Calculated properties

At the revPBE0 level, Co3IrSb4TeSe3 (R3) (remark: doubtful: it includes the strain energy of another functional's geometry) shows an energy of mixing from Ir4Sb4TeSe3 and Co4Sb4TeSe3 in the R3 structure of -1.200 meV/atom.